Crystal	Space group	Case	Method	Remark	Result
zinc-blende-type GaN alloyed with Zn and Nb at cation fractions of 33.3% and 16.7%, respectively	-	stress-free, one quasi-random Ga24Zn16Nb8N48 cell	DFT (PBEsol)	not checked against measurements	energy relative to the wurtzite phase 26.9 meV per formula unit
Ga replacing one Rh atom at a depth of 0.8 Å in Si-terminated RhSi(011) (MnP structure)	-	axes b < a < c	r2SCAN+rVV10 on rescaled rev-vdW-DF2 geometries	the same calculation in rev-vdW-DF2 missed its lab check on pure metals; reference state: a whole plane shifted sideways, so it may depend on the slab's size	segregation energy (from the like site 3.3 Å deep, negative if this site is favored) -0.56 eV
Al2O3 on (0001) GaN	-	model's 8 O atoms bonded to four Al in the amorphous Al2O3 in a stack	PBEsol on HSE06 geometries	atoms' shifts narrowly missed their lab check; one small model of the interface; the glass has partly ordered	mean initial-state O 1s binding-energy shift (relative to the mean line inside the amorphous Al2O3) 0.32 eV; lowest initial-state O 1s binding-energy shift (relative to the mean line inside the amorphous Al2O3) 0.03 eV; highest initial-state O 1s binding-energy shift (relative to the mean line inside the amorphous Al2O3) 0.63 eV
single Ru adatom on the Mo(110) surface	-	-	RPBE	the same calculation in r2SCAN+rVV10 missed its lab check on barriers	hopping diffusion barrier in the easiest direction 0.684 eV
β-Si3N4(0001) with 6.0 NH2 and 6.0 NH per nm²	-	surface N atom (bonded to H and Si, and to Hf of the adsorbate; accepting an H bond from N; 0.1 Å above the adsorbate-free surface's top heavy atom) beside the adsorbed product of the step N-Hf(NH2)2(NEtMe)* + NH3 → N-Hf(NH2)3* + HNEtMe (earlier: Hf(NEtMe)4 binds at N-H and loses NEtMe as HNEtMe, then NH3 replaces the grafted group's NEtMe with NH2, releasing HNEtMe (twice)), coverage 0.67 per nm²	r2SCAN ΔSCF on r2SCAN+rVV10 geometries	its lab check passed, but had no case like this; the product may have lower forms	core-level N 1s binding energy (from the vacuum level of the adsorbate-free surface, calibrated to one measured line) 400.29 eV; core-level N 1s binding-energy shift (relative to the substrate's own line) -0.13 eV; initial-state part of the N 1s shift (relative to the substrate's own line) -0.30 eV; final-state (screening) part of the N 1s shift (relative to the substrate's own line) 0.17 eV
initially bare Al(110), after adsorbing 13.3 N per nm²	-	0.90 nm² cell	r2SCAN+rVV10	a rebuilt layer, which a real surface needn't reach; from a provisional projection	mean ICOHP of the intact back bonds to Al before the modification (surface Al bonded to 3 N of the added atoms) -2.27 eV; mean ICOHP of the intact back bonds to Al after the modification (surface Al bonded to 3 N of the added atoms) -0.75 eV
gas-phase ion-pair formation e⁻ + TiCpH3 → TiCpH2⁺ (rearranged) + H⁻ + e⁻	-	-	CCSD(T)//ωB97X-D3(BJ)	not checked against measurements; some of this molecule's thresholds have a large triples correction	thermochemical threshold energy at 0 K 8.27 eV
a-InGaZnO4 (cooling rate 3 K/ps)	-	O vacancy (charge +1; the missing O was bonded to 3 In and 1 Zn; nearest metals In at 2.1 Å, Zn at 2.2 Å, In at 2.6 Å, In at 3.1 Å and In at 3.3 Å)	LAK on r2SCAN geometries	not checked against measurements; a learned potential made the glass; it may ionize in a larger cell; this form is never the stable one in HSE06	standard deviation of the whole ESR pattern from In, Ga and H hyperfine splittings 280.5 mT; standard deviation of the whole ESR pattern from In, Ga and H hyperfine splittings (without the nucleus that adds most) 64.1 mT; participation ratio of the spin (as a share of a cell of about 170 atoms) 0.099
NiSi2	Fm-3m	antisite disorder, long-range order parameter 0.89, where 1 is ordered and 0 random	DFT (PBEsol)	-	density 4.83 g/cm³; volume change from the perfect crystal with as many sites (uncertain by 0.5 points or more) 0.7 %
bare Ru(0001)	-	bis(ethylcyclopentadienyl)ruthenium adsorbed on a full inhibitor layer of trimethoxy(propyl)silane (bound by Si(nPr)(OMe)3 → SiC6H15O3* + ½ H2; 1.9 per nm²), 1.57 nm² cell, gas at 10 Pa	transition-state theory on rev-vdW-DF2//r2SCAN+rVV10	not checked against measurements; with estimated vibrations	log10 of the equilibrium fractional coverage by the intact molecule, ignoring reactions (250 °C) -7.9
pristine α-Al2O3(0001)	-	surface Al atom (bonded to 3 O, and to F of the adsorbate; 0.3 Å above the adsorbate-free surface's top heavy atom) beside intact adsorbed ClF3, coverage 0.73 per nm²	r2SCAN ΔSCF on r2SCAN+rVV10 geometries	its lab check passed, but had no case like this; its calibration, in a metal, may not carry over; at best metastable, as a reacted form is lower	core-level Al 2p3/2 binding energy (from the vacuum level of the adsorbate-free surface, calibrated to one measured line) 78.70 eV
the product complex of the gas-phase protolysis Co(CH2CHCH2)(CO)3 + HCl → CoCl(CO)3 + CH3CHCH2	-	singlet	ωB97X-D3(BJ)	-	Co-C distance (bond that the reaction breaks) 2.11 Å; Co-C Mayer bond order (bond that the reaction breaks) 1.08; H-Cl distance (bond that the reaction breaks) 4.67 Å; H-Cl Mayer bond order (bond that the reaction breaks) 0.00; Co-Cl distance (bond that the reaction forms) 2.26 Å; Co-Cl Mayer bond order (bond that the reaction forms) 0.90
gallium phosphide (GaP)	F-43m	extrinsic SF on (111)	LDA on r2SCAN geometries	-	step in an electron's potential energy across the fault (going towards the cation face) -0.020 eV
single hydrogen atom on a perfect, unsupported monolayer of hexagonal BN	-	at the transition state for passing through	r2SCAN+rVV10	bonds of the sheet break open	distance from the sheet's mid-plane 0.15 Å; Bader charge of H 0.25 e; magnetic moment in the PAW sphere of H 0.02 μB; shortest distance from the guest H to the sheet's N 1.03 Å; shortest distance from the guest H to the sheet's B 1.41 Å; largest displacement of an atom of the sheet 1.04 Å
hydroxylated monoclinic HfO2(-111) surface (2.3 terminal OH/nm², 2.3 bridging OH/nm²)	-	Si atom (in C5H13O2Si; bonded to 2 O and C, and to 2 O of the surface) of the adsorbed product of the step O-H* + Si(nPr)(OMe)3 → O-Si(nPr)(OMe)2* + MeOH, coverage 0.76 per nm²	r2SCAN+rVV10	the product may have lower forms	shortest bond length Si-O 1.75 Å; longest bond length Si-O 1.78 Å; bond length Si-C 1.90 Å; shortest bond length Si-O (to the surface) 1.65 Å; longest bond length Si-O (to the surface) 1.86 Å; height above the adsorbate-free surface's top heavy atom 0.5 Å
hydroxylated ZrO2(-111) in the monoclinic phase, with 4.5 bridging OH/nm²	-	H2O adsorbed on a full inhibitor layer of butanethiol (bound by BuSH + OH* → C4H9S* + H2O; 3.0 per nm²), 1.33 nm² cell	r2SCAN+rVV10	-	change in the cell's dipole moment on adsorption (positive if its positive end points outward) 0.16 e Å; zero-point correction to the adsorption energy 0.10 eV; harmonic entropy of adsorption (250 °C, 1 bar) -149 J/(mol K)
single Ag adatom on α-cristobalite SiO2(101) with 4.9 F per nm²	-	unreacted with the surface	DFT (PBEsol)	the same calculation in r2SCAN+rVV10 missed its lab check	binding energy against the free atom (positive if bound) 0.05 eV
Y-doped wurtzite Al0.67Sc0.33N with Y on 16.7% of cation sites	-	(0001) film at +3% biaxial strain, one quasi-random Al24Sc16Y8N48 cell	r2SCAN+rVV10	this method missed its lab check	electromechanical coupling kt² 38.6 %
the reaction CH3N(CH2)CH2* → CH3N(CH)CH2* + H* on Al/Ir-terminated IrAl(110)	-	-	RPBE//rev-vdW-DF2	not checked against measurements	reaction energy (each species adsorbed separately) -0.43 eV
the aqueous cleavage of the Si-O bond of Si(CH3)3-OSiH3 (a cluster model of a low-k organosilicate) by acetic acid	-	3 further explicit waters, etchant at 1 mol/L, associative path	r2SCAN-D4/SMD//B3LYP-D4	this method missed its lab check; in ωB97M-V/SMD it lies below a neighboring minimum, so is no barrier from that side	Gibbs energy of the second transition state relative to the separated reactants (Si-O breaks and H transfer, 25 °C) 103.4 kJ/mol
gas-phase DEA reaction e⁻ + VS → V⁻ + S	-	-	PBE0-D3(BJ)//ωB97X-D3(BJ)	not checked against measurements	thermochemical threshold energy at 0 K 3.91 eV
HfF4 bulk	C2/c	etch reaction HfF4(s) + Hacnac(g) → HfF3(acnac)(g) + HF(g) (acnac = 4-iminopent-2-en-2-olate)	ωB97M-V//r2SCAN+rVV10	only r2SCAN+rVV10 has a lab check's verdict	overall reaction energy per atom removed 2.47 eV
clean Pt(111) surface	-	reaction HfCl4 → HfCl3* + Cl*, 1.07 nm² cell	r2SCAN+rVV10	its electronic state is in doubt	Hf-Cl distance at the transition state (a bond that the reaction breaks) 3.19 Å; lower bound on the transition state's imaginary frequency 62 cm-1; zero-point correction to the transition-state energy (relative to the separated reactants) 0.00 eV
Si42C10O64 model of amorphous silicon oxycarbide containing 9 at.% carbon and no hydrogen	-	reaction Si-O + HF → Si-F + H-O of one molecule with one Si-O bond, at one 1.67 Å bond picked for a low transition state, with the attacked Si bonded to 4 O, and the leaving O to 2 Si at an angle of 133° to the bond	PBE0-D3(BJ) on r2SCAN+rVV10 geometries	the glass is a bond-switching model	theoretical gap of the cell at Γ (before the molecule comes) 6.71 eV; theoretical gap of the cell at Γ (with the molecule beside it, before it reacts) 6.77 eV; theoretical gap of the cell at Γ (at the transition state) 6.73 eV; theoretical gap of the cell at Γ (in the product) 6.86 eV